According to r²SCAN with the gap of HSE06, with independent particles, thortveitite (Sc2Si2O7) [No. 12] has a film extinction coefficient at 193 nm of 0.00 and an index of refraction of the film at 193 nm of 2.11.

At the r²SCAN+rVV10 level, monoclinic As2 Sb4 Se3 [No. 12] shows a modulus of elasticity in shear of 22 GPa and a Young's modulus E of 54 GPa.

At the Boltzmann equation in r²SCAN+U, with Ni's mass set to 117.4 level, orthorhombic Ni1 O4 S1 [No. 63] (temperature: 300, mass of: Ni, mass: 117.4) (remark: without scattering by spins) shows a κl,avg (300 K, BTE, r2SCAN+U, mass of one element modified) of 8.44 W/mK, a lattice thermal conductivity along the most conductive direction at 300 K from the Boltzmann transport equation (r2SCAN+U, atomic mass of one element changed) of 10.14 W/mK, a minimum over directions of the lattice thermal conductivity κl at 300 K from r2SCAN+U Boltzmann transport with mass substitution on one element of 7.34 W/mK, a lattice thermal conductivity anisotropy ratio κ_max/κ_min at 300 K (BTE, r2SCAN+U, one element's mass changed) of 1.38, an isotopically pure κ_lat at 300 K (orientational average, phonon BTE, r²SCAN+U, mass substitution on one element) of 8.68 W/mK and a κ_lat(300 K) along the a axis from the BTE with r2SCAN+U force constants and mass substitution on one element of 10.14 W/mK.

At the phonons alone in PBEsol, at 300 K level, cubic In1 O1 Sc3 [No. 221] shows an electron mean free path at 300 K of 5.9 nm.

According to r²SCAN, orthorhombic Ag1 Ca1 Sn1 [No. 62] has a mean atomic volume of 24.6 Å3/atom.

According to HSE, tetragonal Al2 O6 W1 [No. 136] has a HSE06 BTE lattice thermal conductivity κL in the best-conducting direction at 300 K of 13.56 W/mK.

At the r²SCAN+rVV10 level, Sc3AgO [I4/mcm] shows a mean atomic volume of 16.7 Å3/atom.

At the HSEsol level, tetragonal Ge1 S4 Zn2 [No. 82] shows a net magnetization of 0.00 μB per atom.